Computed values

According to HSEsol, the (110) face of cesium sodium chromium fluoride Cs2NaCrF6 (space group Fm-3m, cubic) (d_slab = 9.2 Å) has an E_vac − E_VBM of 6.68 eV.
According to r²SCAN, a 2D slab of Te2As2Se has an E_vac − E_VBM of 5.04 eV.
At the HSE06@PBE level, the (10-10) face of hexagonal LiIO3 (d_slab = 9.4 Å) shows an E_vac − E_VBM of 7.55 eV.
At the HSE level, the (110) face of scandium chromium oxide ScCrO4 (space group I41/amd, tetragonal) (d_slab = 4.8 Å) shows an E_vac − E_VBM of 7.33 eV.